Calculated properties

| Crystal | Symmetry | Theory | Remark | Energy relative to the C2/m order with 42% unlike pairs [meV/atom] |
|---|---|---|---|---|
| monoclinic Mg3ZnO4 | C2/c, #15 | DFT (PBEsol) | doubtful: it includes the strain energy of another functional's geometry | -0.011 |